Mg6Pt5Zn (P2/m) by r2SCAN meta-GGA => ΔH_f -0.79 eV atom⁻¹
C4H5BK2O7 (P2_12_12_1) by r²SCAN+rVV10 => ΔH_f -1.30 eV atom⁻¹
RbTlPuCl6 (Cc) by r²SCAN+U => ΔH_f -1.95 eV atom⁻¹
CsHg2VCl8 (P-1) by r²SCAN+rVV10 => ΔH_f -1.38 eV atom⁻¹
Sn2PO4 (C2) by r²SCAN+rVV10 => ΔH_f -1.78 eV atom⁻¹
C14H14N4S4 (C2/c) by r²SCAN+rVV10 => ΔH_f 0.04 eV atom⁻¹
PtGa2I6Cl2 (C2/m) by r²SCAN+rVV10 => ΔH_f -0.63 eV atom⁻¹
Li3NdBi2S6 (C2/m) by r2SCAN meta-GGA => ΔH_f -1.25 eV atom⁻¹
SrYRh6B4 (Pmmm) by r2SCAN meta-GGA => ΔH_f -0.68 eV atom⁻¹
Au8GaAl2 (C2/m) by r2SCAN meta-GGA => ΔH_f -0.21 eV atom⁻¹
Cu3TiS4 (P-43m) by r2SCAN meta-GGA => ΔH_f -0.75 eV atom⁻¹
KLi2AcI6 (R3) by r²SCAN+rVV10 => ΔH_f -1.56 eV atom⁻¹
Ni3Rh2Pt4 (C2/m) by r2SCAN meta-GGA => ΔH_f -0.06 eV atom⁻¹
La2Pt8As (Amm2) by r2SCAN meta-GGA => ΔH_f -0.94 eV atom⁻¹
FrRbNaSb (P-3m1) by r²SCAN+rVV10 => ΔH_f -0.53 eV atom⁻¹
YPd2Al (R-3m) by r2SCAN meta-GGA => ΔH_f -0.92 eV atom⁻¹
SrGa2UBr8 (P2/m) by r²SCAN+U => ΔH_f -1.43 eV atom⁻¹
Mn(VO)2(PO4)2 (P2_1/c) by r²SCAN+U => ΔH_f -2.49 eV atom⁻¹
Sr3RhPd (P2_1/c) by r2SCAN meta-GGA => ΔH_f -0.33 eV atom⁻¹
La7PdPt4 (Cm) by r2SCAN meta-GGA => ΔH_f -0.99 eV atom⁻¹
Th2Ni4ZnSi3 (P-4m2) by r2SCAN meta-GGA => ΔH_f -0.76 eV atom⁻¹
NiPd6Ag2 (Fmmm) by r2SCAN meta-GGA => ΔH_f 0.01 eV atom⁻¹
Li4AmAs2 (R-3m) by r2SCAN meta-GGA => ΔH_f -0.93 eV atom⁻¹
Sr7Mn7O20 (P2/m) by r²SCAN+U => ΔH_f -2.54 eV atom⁻¹